Calculated properties

formula & symmetry & method & isochoric specific heat at 298 K [J/(g K)] \\
\hline
Ag$_{2}$W$_{2}$O$_{7}$ & P-1 & r²SCAN & 0.305 \\
K4CuAgAs2 & #12 & r2SCAN+rVV10 & 0.405 \\